| crystal | symmetry | system | theory | remark | result |
|---|---|---|---|---|---|
| trigonal GaAl2P2As | P3m1 | at a pressure of 1.5 GPa | evGW@r2SCAN | - | theoretical band gap 2.2 eV |
| monoclinic Cs2Sn2BrCl5 | Cm | - | DFT-PBEsol | without LO-TO splitting | highest zone-center phonon frequency 247 cm-1 |
| Nb2ZnC | P63/mmc | - | hybrid DFT (HSE06) | without LO-TO splitting | highest zone-center phonon frequency 677 cm-1 |
| rhombohedral ordered In1.5Al0.5Te3 | R3 | - | DFT (r2SCAN) | - | density 6.043 g/cm³; mean distance to the nearest neighbour 2.848 Å; lattice constant a 7.373 Å; lattice constant c 19.91 Å; mean distance from the Te site to its 4 nearest neighbours 2.953 Å |
| RbInO2 | R3m | - | DFT-PBEsol | - | elastic constant C33 186.4 GPa; elastic constant C44 24.31 GPa; Poisson's ratio (Hill average) 0.304; longitudinal speed of sound in a polycrystal 4.854 km/s; transverse speed of sound in a polycrystal 2.575 km/s; elastic Debye temperature 344.8 K |
| tetragonal LiLa2CuO2Se2 | P-4m2 | - | PBEsol+D3(BJ) | without LO-TO splitting | highest zone-center phonon frequency 472 cm-1 |
| monoclinic Pb3SSe2 | C2/c | - | PET-OMat-S (machine-learned potential) | without LO-TO splitting | highest zone-center phonon frequency 175 cm-1 |
| h-BN | - | +2.4% equibiaxial strain in (0001), other strain components zero | rev-vdW-DF2 | - | energy relative to the unstrained cell 32.24 meV/atom; mean in-plane stress, positive in tension 22.96 GPa |